First-principles data

As on Ga's site near the interface of Al2O3 on cation-terminated In0.5Ga0.5As(001), 6.5 Å into the In0.5Ga0.5As from interface 1, the upper cation-terminated (001) face of In0.5Ga0.5As against Al2O3, at a site bonded to 4 As by r²SCAN (remark: one site in one model; the same calculation in HSE06 missed its lab check) → E(+1/0) − EV, with EV of In0.5Ga0.5As 0.17 eV